First-principles data

crystal & system & theory & remark & result \\
\hline
RhCl3* dissociation to RhCl2* and Cl* on the Al/Rh-terminated RhAl(110) surface at a preadsorbed CH3 coverage of 7.9 nm⁻² & surface cell area 1.01 nm² & r2SCAN+rVV10//rev-vdW-DF2 & the same calculation in rev-vdW-DF2 missed its lab check on clean surfaces' barriers & change in transition-state energy from the clean surface, with both energies relative to the gas 2.77 eV \\
amorphous Ru$_{50}$Zr$_{50}$ with one Ru atom replaced by Ti & average over sites & PBEsol on r2SCAN geometries & not checked against measurements; a learned potential made the glass & substitution energy with bulk Ti and bulk Ru as reference states 0.42 eV \\